First-principles data

[transition-state theory on rev-vdW-DF2//r²SCAN+rVV10 (no better than guessing on published processes)] bare TiN(100) surface versus an amorphous SiO2 surface with 4.1 OH per nm², initial uptake of (2,4-dimethylpentadienyl)(ethylcyclopentadienyl)ruthenium after the inhibitor pyridine (100 Pa; a full layer wherever it stays), at 10 Pa precursor (remark: this method missed its lab check on sticking probabilities; first steps on ideal surfaces, not a film's selectivity; one patch of a glass that a learned potential made; the slab has a lower form; this approach missed its lab check on selectivity; uptake on SiO2 is rough; uptake on TiN(100) may be too low): log₁₀ of the uptake-rate ratio of TiN(100) to SiO2 at 250 °C = -65.0, log₁₀ of the uptake-rate ratio of TiN(100) to SiO2 at 350 °C = -55.6